At the r2SCAN level, wurtzite magnesium selenide (-1.5% (10-10) biaxial strain) shows a calculated band gap of 3.36 eV. Experiment gives unstrained MgSe (zincblende, F-43m) a band gap of 4.0 eV.
According to MS-PBEl, Cu3V (space group Fm-3m) has a calculated band gap of 0.00 eV.
According to HSE06, WMoN2 (space group P-6m2) (using the ZrWN2 cell parameters) has a calculated band gap of 0.00 eV.
According to AM05, magnesium aluminum oxide (space group R3m) has a calculated band gap of 4.67 eV.
According to HSE03, HfNbIn (space group I4mm) has a calculated band gap of 0.00 eV.
At the rVV10 level, BiP3O4F4 (space group P1) shows a calculated band gap of 3.14 eV.
According to HSE06, TaCo2Ni (space group P4/mmm) has a calculated band gap of 0.00 eV.
At the HSE03 level, Pt5Rh (space group C2/m) shows a calculated band gap of 0.00 eV.